Relaxed structures from a DFT study of Co(Me-amd)2 adsorbed on Si-terminated CoSi2(111) precovered with 5.4 CH3 per nm²

They can include metastable forms and reference structures, such as a clean host or a free molecule. Learned potentials proposed many of the starting structures, and made any amorphous part.

A slab (C16Co49H42N4Si96), relaxed in rev-vdW-DF2 with the first 72 atoms held:
207
Lattice="13.1029 0 0 -6.5515 11.3475 0 0 0 30" pbc="T T F"
Si 4.368 0 6
Si 10.919 0 6
Si 1.092 1.891 6
Si 7.643 1.891 6
Si -2.184 3.783 6
Si 4.368 3.783 6
Si 1.092 5.674 6
Si 7.643 5.674 6
Si -2.184 7.565 6
Si 4.368 7.565 6
Si -5.46 9.456 6
Si 1.092 9.456 6
Co 2.184 0 6.772
Co 8.735 0 6.772
Co -1.092 1.891 6.772
Co 5.46 1.891 6.772
Co 2.184 3.783 6.772
Co 8.735 3.783 6.772
Co -1.092 5.674 6.772
Co 5.459 5.674 6.772
Co -4.368 7.565 6.772
Co 2.184 7.565 6.772
Co -1.092 9.456 6.772
Co 5.459 9.456 6.772
Si 0 0 7.544
Si 6.551 0 7.544
Si 3.276 1.891 7.544
Si 9.827 1.891 7.544
Si 0 3.783 7.544
Si 6.551 3.783 7.544
Si -3.276 5.674 7.544
Si 3.276 5.674 7.544
Si 0 7.565 7.544
Si 6.551 7.565 7.544
Si -3.276 9.456 7.544
Si 3.276 9.456 7.544
Si 2.184 0 9.088
Si 8.735 0 9.088
Si -1.092 1.891 9.088
Si 5.46 1.891 9.088
Si 2.184 3.783 9.088
Si 8.735 3.783 9.088
Si -1.092 5.674 9.088
Si 5.459 5.674 9.088
Si -4.368 7.565 9.088
Si 2.184 7.565 9.088
Si -1.092 9.456 9.088
Si 5.459 9.456 9.088
Co 0 0 9.861
Co 6.551 0 9.861
Co 3.276 1.891 9.861
Co 9.827 1.891 9.861
Co 0 3.783 9.861
Co 6.551 3.783 9.861
Co -3.276 5.674 9.861
Co 3.276 5.674 9.861
Co 0 7.565 9.861
Co 6.551 7.565 9.861
Co -3.276 9.456 9.861
Co 3.276 9.456 9.861
Si 4.368 0 10.633
Si 10.919 0 10.633
Si 1.092 1.891 10.633
Si 7.643 1.891 10.633
Si -2.184 3.783 10.633
Si 4.368 3.783 10.633
Si 1.092 5.674 10.633
Si 7.643 5.674 10.633
Si -2.184 7.565 10.633
Si 4.368 7.565 10.633
Si -5.46 9.456 10.633
Si 1.092 9.456 10.633
Si 3.277 1.872 12.123
Si 9.806 1.872 12.141
Si -0.044 3.776 12.132
Si 6.519 3.778 12.138
Si 3.266 5.693 12.137
Si 9.804 5.661 12.134
Si -0.023 7.56 12.132
Si 6.536 7.581 12.147
Si -3.297 9.444 12.145
Si 3.258 9.448 12.139
Si -0.023 11.329 12.142
Si 6.511 11.315 12.137
Co 1.046 1.862 12.912
Co 7.587 1.88 13.001
Co 4.326 3.78 13.016
Co 10.881 3.756 13.028
Co 1.057 5.681 13.005
Co 7.613 5.676 13.003
Co -2.215 7.55 13.02
Co 1.065 9.432 13.028
Co -2.219 11.342 13.025
Co 4.326 11.329 13.046
Co 4.355 7.583 13.059
Co 7.623 9.462 13.072
Si 2.152 3.788 13.469
Si 8.703 3.769 13.525
Si -1.113 5.659 13.535
Si 5.454 5.688 13.543
Si -1.105 9.448 13.545
Si 2.15 11.344 13.538
Si 5.437 1.876 13.575
Si 12.009 1.864 13.592
Si 2.19 7.563 13.565
Si 8.723 7.565 13.553
Si 5.469 9.465 13.618
Si -4.365 11.321 13.58
Si 1.803 1.89 14.992
Si 5.214 3.793 15.218
Si 1.948 5.672 15.227
Si 8.361 1.883 15.315
Si -1.411 3.749 15.269
Si 8.473 5.678 15.279
Si -1.338 7.522 15.294
Si 1.933 9.415 15.319
Si -1.386 11.282 15.324
Si 5.14 11.336 15.335
Si 5.25 7.606 15.375
Si -4.577 9.505 15.38
Co 9.525 0.009 15.603
Co 3.017 3.735 15.568
Co 9.537 3.761 15.589
Co -0.22 5.624 15.607
Co 6.3 5.669 15.617
Co -3.5 7.575 15.601
Co -0.238 9.415 15.605
Co -0.325 1.861 15.738
Co 6.173 1.867 15.721
Co 3.076 7.514 15.669
Co 6.362 9.516 15.739
Co 3.008 0.119 15.759
Si 0.79 3.816 16.477
Si 10.598 1.895 16.638
Si 7.391 3.782 16.628
Si 4.136 5.548 16.559
Si -2.435 5.652 16.595
Si 0.849 7.53 16.617
Si 7.456 7.525 16.633
Si -2.4 9.431 16.637
Si 4.088 9.479 16.646
Si 0.828 11.309 16.619
Si 0.821 0.029 16.931
Si 4.167 2.218 16.91
Co 1.902 2.047 17.167
N 4.15 5.249 18.405
H 3.458 7.198 18.443
C 10.699 1.961 18.541
C 7.502 3.656 18.535
C -2.286 5.6 18.499
H 8.091 6.12 18.529
C 7.665 7.127 18.487
C 0.697 7.426 18.517
C -2.511 9.527 18.543
C 3.852 9.68 18.523
C 0.791 11.241 18.522
N 4.471 2.9 18.653
H 6.583 9.252 18.66
H 11.095 2.94 18.844
H 8.544 3.8 18.849
H -1.388 5.021 18.764
H -0.326 7.685 18.819
H 2.791 9.543 18.763
H -3.395 10.118 18.826
H 4.132 10.698 18.819
N -5.898 11.211 18.776
H 6.393 0.293 18.886
H 11.402 1.19 18.885
H 7.186 2.656 18.855
H 0.906 6.398 18.852
H -2.168 6.611 18.911
H 0.874 10.204 18.872
H 8.161 0.481 18.961
H 9.727 1.807 19.033
N 1.382 2.035 19.018
H 6.883 4.41 19.037
H 9.945 5.139 18.979
H 6.715 7.118 19.042
H 8.365 7.812 18.982
H 1.387 8.111 19.03
H -2.601 8.527 18.991
H -1.613 10.007 18.956
H 4.348 0.862 19.075
C 4.416 4.144 19.14
H 4.436 8.97 19.114
H 1.88 4.055 19.179
C 3.875 6.478 19.155
C 6.863 9.965 19.439
C 0.847 0.959 19.56
C 4.545 1.795 19.618
H 4.787 6.915 19.595
C 1.359 3.29 19.767
H 0.326 3.643 19.936
H 3.137 6.317 19.955
H -5.384 9.56 20.005
H 5.535 1.724 20.094
H 6.014 10.073 20.128
H 3.773 1.881 20.398
C 4.667 4.351 20.617
H 1.857 3.211 20.749
H 5.234 5.276 20.78
C 0.416 0.892 21.002
H 5.243 3.528 21.046
H 12.439 0.684 21.075
H 3.725 4.441 21.183
H 0.938 0.077 21.527
H 0.614 1.825 21.536

A slab (C16Co49H42N4Si96, net moment 1.2 μB), relaxed in rev-vdW-DF2 with the first 72 atoms held:
207
Lattice="13.1029 0 0 -6.5515 11.3475 0 0 0 30" pbc="T T F"
Si 4.368 0 6
Si 10.919 0 6
Si 1.092 1.891 6
Si 7.643 1.891 6
Si -2.184 3.783 6
Si 4.368 3.783 6
Si 1.092 5.674 6
Si 7.643 5.674 6
Si -2.184 7.565 6
Si 4.368 7.565 6
Si -5.46 9.456 6
Si 1.092 9.456 6
Co 2.184 0 6.772
Co 8.735 0 6.772
Co -1.092 1.891 6.772
Co 5.46 1.891 6.772
Co 2.184 3.783 6.772
Co 8.735 3.783 6.772
Co -1.092 5.674 6.772
Co 5.459 5.674 6.772
Co -4.368 7.565 6.772
Co 2.184 7.565 6.772
Co -1.092 9.456 6.772
Co 5.459 9.456 6.772
Si 0 0 7.544
Si 6.551 0 7.544
Si 3.276 1.891 7.544
Si 9.827 1.891 7.544
Si 0 3.783 7.544
Si 6.551 3.783 7.544
Si -3.276 5.674 7.544
Si 3.276 5.674 7.544
Si 0 7.565 7.544
Si 6.551 7.565 7.544
Si -3.276 9.456 7.544
Si 3.276 9.456 7.544
Si 2.184 0 9.088
Si 8.735 0 9.088
Si -1.092 1.891 9.088
Si 5.46 1.891 9.088
Si 2.184 3.783 9.088
Si 8.735 3.783 9.088
Si -1.092 5.674 9.088
Si 5.459 5.674 9.088
Si -4.368 7.565 9.088
Si 2.184 7.565 9.088
Si -1.092 9.456 9.088
Si 5.459 9.456 9.088
Co 0 0 9.861
Co 6.551 0 9.861
Co 3.276 1.891 9.861
Co 9.827 1.891 9.861
Co 0 3.783 9.861
Co 6.551 3.783 9.861
Co -3.276 5.674 9.861
Co 3.276 5.674 9.861
Co 0 7.565 9.861
Co 6.551 7.565 9.861
Co -3.276 9.456 9.861
Co 3.276 9.456 9.861
Si 4.368 0 10.633
Si 10.919 0 10.633
Si 1.092 1.891 10.633
Si 7.643 1.891 10.633
Si -2.184 3.783 10.633
Si 4.368 3.783 10.633
Si 1.092 5.674 10.633
Si 7.643 5.674 10.633
Si -2.184 7.565 10.633
Si 4.368 7.565 10.633
Si -5.46 9.456 10.633
Si 1.092 9.456 10.633
Si 9.798 1.889 12.135
Si 6.561 3.781 12.125
Si 9.801 5.659 12.135
Si -0.024 7.541 12.142
Si 6.528 7.577 12.138
Si -3.303 9.443 12.14
Si 3.243 9.469 12.137
Si -0.019 11.334 12.136
Si 13.08 0.024 12.155
Si 3.249 1.893 12.153
Si -0.022 3.781 12.154
Si 3.243 5.684 12.154
Co 4.36 3.792 12.892
Co 10.875 0.017 13.03
Co 1.078 1.922 13.037
Co 7.598 1.881 13.005
Co 10.872 3.769 13.03
Co 7.601 5.678 13
Co -2.227 7.541 13.017
Co 4.322 7.585 13.012
Co 1.048 9.44 13.024
Co 7.605 9.473 13.017
Co -2.227 11.337 12.985
Co 1.066 5.648 13.053
Si 5.43 1.895 13.504
Si 8.697 3.779 13.541
Si 5.435 5.679 13.51
Si 8.707 7.562 13.532
Si -1.122 9.441 13.525
Si 5.436 9.475 13.543
Si 2.149 11.343 13.545
Si 2.173 0.005 13.565
Si 11.999 1.896 13.584
Si 2.256 3.792 13.648
Si -1.118 5.662 13.558
Si 2.159 7.567 13.558
Si 5.035 3.78 15.181
Si 11.65 0.002 15.291
Si 1.841 1.902 15.258
Si 8.348 1.881 15.311
Si -1.485 3.773 15.295
Si 1.843 5.7 15.287
Si 8.373 5.665 15.305
Si -1.42 7.55 15.315
Si 5.156 7.602 15.264
Si -4.666 9.422 15.281
Si 1.866 9.46 15.323
Si -1.428 11.3 15.259
Co 9.498 0.016 15.633
Co 6.163 1.89 15.621
Co 9.465 3.769 15.635
Co 6.189 5.665 15.622
Co -3.583 7.54 15.612
Co -0.299 9.435 15.604
Co 6.269 9.481 15.647
Co 2.95 0.009 15.711
Co -0.327 1.894 15.75
Co -0.323 5.65 15.672
Co 2.994 7.568 15.659
Co 2.9 3.788 15.95
Si 0.753 0.001 16.497
Si 4.035 1.888 16.535
Si 0.693 3.791 16.518
Si 4.05 5.692 16.501
Si 7.265 3.778 16.592
Si -2.526 5.661 16.641
Si 0.777 7.566 16.628
Si 7.331 7.557 16.609
Si -2.481 9.437 16.616
Si 4.06 9.475 16.629
Si 0.751 11.345 16.617
Si 10.558 1.897 16.661
C 7.197 0.022 18.514
C 7.072 3.753 18.474
C -2.532 5.623 18.548
C 0.845 7.423 18.525
C 7.232 7.566 18.511
C -2.524 9.501 18.509
C 4.062 9.467 18.534
C 10.615 1.932 18.563
H 6.002 3.642 18.719
H 6.25 0.481 18.842
H 1.417 6.516 18.778
H 6.239 7.22 18.836
H 8.026 0.605 18.941
H 11.058 1 18.946
H 11.237 2.777 18.892
H 7.603 2.898 18.916
H 7.445 4.683 18.926
H -1.661 5.056 18.91
H 9.658 5.134 18.92
H 7.995 6.902 18.944
H 4.218 8.446 18.913
H 7.39 8.586 18.892
H -1.808 8.785 18.94
H -3.533 9.252 18.87
H 3.104 9.847 18.92
H 4.873 10.11 18.909
H 0.692 10.345 18.913
H -2.267 10.513 18.858
H 9.61 2.055 18.996
H -2.484 6.642 18.959
H -0.162 7.333 18.958
H 1.355 8.288 18.975
H 0.698 2.603 19.281
H 1.453 0.143 19.403
H 3.686 5.156 19.362
H 1.344 4.242 19.572
C 1.273 3.226 19.982
C 2.628 2.639 20.211
C 1.87 0.323 20.415
N 2.891 1.34 20.386
N 3.777 3.302 20.369
C 3.89 4.739 20.369
H 4.916 5.024 20.637
H -4.246 10.725 20.762
H 0.709 3.273 20.93
Co 4.639 1.735 20.987
H 1.032 0.582 21.089
H 3.202 5.223 21.088
H -0.492 9.565 21.053
H 8.283 3.034 21.383
H 6.898 4.139 21.42
H -2.194 9.786 21.505
N 5.493 0.177 21.647
N 6.371 2.14 21.644
H 1.819 11.033 21.576
C -1.17 10.092 21.75
C 6.611 0.856 21.919
C 7.303 3.218 21.859
C 7.898 0.258 22.393
H 8.604 1.029 22.724
H -0.948 9.736 22.773
H 7.472 3.406 22.935
H 1.17 10.905 23.222

A slab (C16Co49H42N4Si96), relaxed in rev-vdW-DF2 with the first 72 atoms held:
207
Lattice="13.1029 0 0 -6.5515 11.3475 0 0 0 30" pbc="T T F"
Si 4.368 0 6
Si 10.919 0 6
Si 1.092 1.891 6
Si 7.643 1.891 6
Si -2.184 3.783 6
Si 4.368 3.783 6
Si 1.092 5.674 6
Si 7.643 5.674 6
Si -2.184 7.565 6
Si 4.368 7.565 6
Si -5.46 9.456 6
Si 1.092 9.456 6
Co 2.184 0 6.772
Co 8.735 0 6.772
Co -1.092 1.891 6.772
Co 5.46 1.891 6.772
Co 2.184 3.783 6.772
Co 8.735 3.783 6.772
Co -1.092 5.674 6.772
Co 5.459 5.674 6.772
Co -4.368 7.565 6.772
Co 2.184 7.565 6.772
Co -1.092 9.456 6.772
Co 5.459 9.456 6.772
Si 0 0 7.544
Si 6.551 0 7.544
Si 3.276 1.891 7.544
Si 9.827 1.891 7.544
Si 0 3.783 7.544
Si 6.551 3.783 7.544
Si -3.276 5.674 7.544
Si 3.276 5.674 7.544
Si 0 7.565 7.544
Si 6.551 7.565 7.544
Si -3.276 9.456 7.544
Si 3.276 9.456 7.544
Si 2.184 0 9.088
Si 8.735 0 9.088
Si -1.092 1.891 9.088
Si 5.46 1.891 9.088
Si 2.184 3.783 9.088
Si 8.735 3.783 9.088
Si -1.092 5.674 9.088
Si 5.459 5.674 9.088
Si -4.368 7.565 9.088
Si 2.184 7.565 9.088
Si -1.092 9.456 9.088
Si 5.459 9.456 9.088
Co 0 0 9.861
Co 6.551 0 9.861
Co 3.276 1.891 9.861
Co 9.827 1.891 9.861
Co 0 3.783 9.861
Co 6.551 3.783 9.861
Co -3.276 5.674 9.861
Co 3.276 5.674 9.861
Co 0 7.565 9.861
Co 6.551 7.565 9.861
Co -3.276 9.456 9.861
Co 3.276 9.456 9.861
Si 4.368 0 10.633
Si 10.919 0 10.633
Si 1.092 1.891 10.633
Si 7.643 1.891 10.633
Si -2.184 3.783 10.633
Si 4.368 3.783 10.633
Si 1.092 5.674 10.633
Si 7.643 5.674 10.633
Si -2.184 7.565 10.633
Si 4.368 7.565 10.633
Si -5.46 9.456 10.633
Si 1.092 9.456 10.633
Si 6.526 -0.001 12.128
Si 3.253 1.898 12.135
Si 9.805 1.894 12.143
Si -0.028 3.794 12.145
Si 6.536 3.782 12.128
Si 3.249 5.677 12.132
Si 9.811 5.662 12.143
Si 6.538 7.544 12.129
Si -0.03 7.559 12.138
Si -3.291 9.435 12.137
Si 3.249 9.45 12.13
Si 6.529 11.34 12.146
Co 1.054 1.901 13.006
Co 7.609 1.899 13.023
Co 4.33 3.792 13.001
Co 10.896 3.78 13.04
Co 1.052 5.681 13.018
Co 7.625 5.655 13.035
Co -2.21 7.545 13.043
Co 4.335 7.563 13.01
Co 7.623 9.428 13.008
Co 1.05 9.454 13.01
Co -2.222 11.345 12.987
Co 4.334 11.34 13.024
Si 2.167 0 13.508
Si 5.429 1.896 13.514
Si 2.171 3.801 13.546
Si 5.449 5.673 13.517
Si 2.169 7.566 13.531
Si 5.454 9.437 13.521
Si -1.117 9.454 13.532
Si 2.155 11.339 13.523
Si 12.005 1.889 13.57
Si 8.736 3.78 13.586
Si -1.093 5.678 13.6
Si 8.736 7.537 13.562
Si 8.404 1.869 15.244
Si -4.587 9.408 15.246
Si 5.194 11.296 15.213
Si 5.164 0.005 15.257
Si 1.912 1.946 15.264
Si -1.335 3.798 15.255
Si 5.174 3.803 15.283
Si 1.898 5.696 15.324
Si 8.509 5.652 15.33
Si 5.208 7.545 15.274
Si -1.332 7.566 15.349
Si 1.892 9.413 15.283
Co 2.985 0.025 15.585
Co 6.262 1.9 15.583
Co 3.006 3.83 15.637
Co 6.343 5.671 15.56
Co 3.044 7.553 15.593
Co 6.337 9.437 15.608
Co -0.264 9.479 15.593
Co 3.016 11.29 15.608
Co -0.26 1.898 15.729
Co 9.6 3.746 15.718
Co -0.249 5.675 15.732
Co -3.484 7.542 15.653
Si 10.514 1.722 16.427
Si -5.708 11.32 16.381
Si 7.368 0.002 16.59
Si 4.114 1.919 16.58
Si 7.364 3.775 16.601
Si 4.181 5.699 16.623
Si 7.418 7.56 16.61
Si 4.125 9.422 16.6
Si -2.425 9.522 16.609
Si 0.819 3.796 16.71
Si -2.419 5.592 16.739
Si 0.865 7.612 16.65
Co -1.561 3.107 17.6
H -1.752 7.68 18.316
C 7.444 0.091 18.49
C 3.986 2.014 18.482
C 7.237 3.773 18.492
C 4.51 5.796 18.505
C 7.419 7.744 18.507
C 0.851 7.845 18.55
C 4.126 9.343 18.51
C -2.462 10.029 18.456
H -2.202 11.088 18.466
N 1.013 3.737 18.567
H 1.961 5.575 18.554
N -2.569 5.809 18.557
H 5.505 6.228 18.643
H 11.459 0.336 18.724
H 7.985 1.001 18.78
H 3.126 1.424 18.821
N -0.463 2.037 18.796
H 3.818 3.061 18.762
H 6.205 3.573 18.807
H 3.867 8.331 18.837
H 8.023 8.631 18.75
H 0.342 8.787 18.791
H 6.442 0.122 18.94
H 7.881 2.99 18.905
H 7.548 4.746 18.897
H 6.413 7.913 18.908
H 5.122 9.575 18.905
H -3.477 9.938 18.874
H 3.398 10.043 18.944
H 1.428 10.573 18.903
H 0.071 -0.001 19.012
H 4.89 1.657 18.994
H 4.524 4.8 18.963
H 3.785 6.412 19.049
H 7.855 6.863 19.001
H 0.32 7.028 19.046
H 1.871 7.894 18.953
C -2.313 7.14 19.078
H -1.751 9.508 19.109
N 10.483 3.582 19.152
C 12.345 0.694 19.252
C 0.584 2.66 19.271
C 1.684 4.805 19.277
H -3.23 7.703 19.29
C 10.254 4.836 19.459
H 10.016 1.594 19.611
H 2.6 4.472 19.785
H 1.017 5.259 20.03
H -1.69 7.104 19.986
C 10.093 2.561 20.116
H 12.153 0.638 20.338
H 1.519 1.137 20.463
C 1.258 2.203 20.537
H 9.117 2.768 20.579
H 2.174 2.76 20.753
C 9.697 5.217 20.811
H 10.835 2.467 20.93
H -3.604 6.289 20.892
H 8.75 4.688 20.991
H 0.571 2.307 21.393
H -2.715 4.926 21.618
